crystal & space group & system & functional & remark & result & experiment \\
\hline
AlAgAu2Te4 & I-42m, #121 & Au-site Mn (Mn_{Au}), substitution level 1/8 & HSE06 & - & net μ_spin per cell 3.589 μ_B; largest atomic spin magnetic moment 4.538 μ_B & - \\
Cd5MgS5Se & P3m1, #156 & Se-site Sb (Sb_{Se}), substitution level 1/4 & r2SCAN & doubtful: the moment doesn't fit the electron count, so bands are partly filled on this k-mesh & net μ_spin per cell 0.778 μ_B; largest atomic spin magnetic moment 0.255 μ_B & - \\
monoclinic Y2O3 & C2/m & (001) surface, 14.0 Å film & HSE06 & - & calculated electronic band gap 1.90 eV & bulk Y2O3 (Ia-3): band gap = 5.6 eV (approximate) \\
KScTi2O6 & C2/c & (001) surface, 8.8 Å film & WC & doubtful: it includes the strain energy of another functional's geometry & E_surf 0.79 J/m² & - \\
Fe8S4TeSe3 & I4mm, #107 & - & r²SCAN+D3(BJ) & - & near-Fermi-level density of states (DOS, window half-width ≈ 0.4 eV) 0.646 states/eV per atom; mixing enthalpy with respect to P4mm Fe2SSe and P4mm Fe2STe 1.629 meV/atom & - \\
ε-TiO & - & Ti-site Ce (Ce_{Ti}) (6-fold site), x_Ce = 5.56% & optB88-vdW & doubtful: the average over energy may be far from the value at the Fermi level itself, and can even change the other way & near-Fermi-level density of states (DOS, window half-width ≈ 0.4 eV) 0.226 states/eV per atom & - \\
Rb2ReI6 & Fm-3m & - & r2SCAN & not the ground state & formation energy from the elements -1.00 eV/atom & - \\
InCaO2Cl(100) surface & C2/m, #12 & 21.6 Å thick & LDA & doubtful: it includes the strain energy of another functional's geometry & E_surf 0.91 J/m² & - \\
zircon-type CrLuO4 & - & neutral Cr-site vacancy (V_{Cr}), 36-atom host supercell, chemical potentials taken from the elemental phases & r2SCAN & - & formation enthalpy 10.75 eV & - \\
Zn2IrY3Mg3 & P-62m, #189 & - & r2SCAN & - & volume per atom 22.2 Å³/atom & - \\
Ta2VMoC2 & P3m1 & Zr substituting for V, 1 in 4 & r2SCAN & - & energy of substitution 0.07 eV & - \\
GaMn4Ge3 & R3, #146 & neutral Ge-site vacancy (V_{Ge}), 32-atom host supercell, chemical potentials taken from the elemental phases & MACE-MPA-0 (machine-learned potential) & - & formation enthalpy 1.81 eV & - \\
Nb2CN(11-20) surface & P63/mmc, #194 & 6.2 Å thick & r2SCAN & - & average nearest-neighbor distance 2.108 Å; height difference between the highest and lowest nuclei in the film 4.706 Å; minimum interatomic distance 2.085 Å & - \\
ScAlGe & C2/m & (100) surface, 16.4 Å film & LDA & doubtful: it includes the strain energy of another functional's geometry & E_surf 1.20 J/m² & - \\
Rb2SbF5 & Cmcm & (001) surface, 13.6 Å film & PBEsol & - & E_surf 0.22 J/m² & - \\
Sn4S2OSe3Te2 & Pm, #6 & - & r2SCAN & doubtful: it includes the strain energy of another functional's geometry & mixing enthalpy with respect to Pm Sn4S3Se3Te2 and Pm Sn4O3Se3Te2 25.14 meV/atom & - \\
Cu2Pt3Fe & Cmmm, #65 & - & PBEsol & - & longitudinal wave velocity of the polycrystalline aggregate 4.511 km/s; polycrystalline transverse sound velocity 2.187 km/s; Debye temperature from elastic wave velocities 308.4 K & - \\
Si2CSn(100) surface & Fmm2, #42 & 12.8 Å thick & HSE06 & - & conduction band minimum below the vacuum level 3.85 eV & - \\
HfCrRuAl & F-43m & neutral Hf-on-Ru antisite, 32-atom cell, from the pure elements & LDA & doubtful: it includes the strain energy of another functional's geometry & formation enthalpy 1.69 eV & - \\
GaIn3Sb4Se4Te8 & Pm, #6 & - & rev-vdW-DF2 & - & average distance between In and its 6 nearest neighbours 2.963 Å; average distance between Ga and its 6 nearest neighbours 2.965 Å & - \\
Sc2YLaO6 & Pmn21, #31 & neutral La-site vacancy (V_{La}), supercell of 40 atoms & v2-sregTM & - & net μ_spin per cell 2.993 μ_B; largest atomic spin magnetic moment 0.562 μ_B & - \\
Nb4VGe3 & I4/mcm & (100) surface, 10.0 Å film & HSE06 & - & near-Fermi-level density of states (DOS, window half-width ≈ 0.2 eV) 0.574 states/eV per atom & - \\
V6IrGa & Pm-3 & - & r²SCAN+SOC & - & near-Fermi-level density of states (DOS, window half-width ≈ 0.4 eV) 0.886 states/eV per atom & - \\
In3Se4 & R-3m, #166 & - & optB86b-vdW & doubtful: it includes the strain energy of another functional's geometry & formation energy from the elements -0.50 eV/atom & - \\